Calculated properties

Calculations on Cr₂SeSI₂ (Imm2, orthorhombic) with r²SCAN+rVV10 yield a maximum local moment m_max of 2.88 μB, a saturation magnetization of 0.44 T and an energy change from FM to the most stable non-FM ordering of 4 meV per magnetic atom.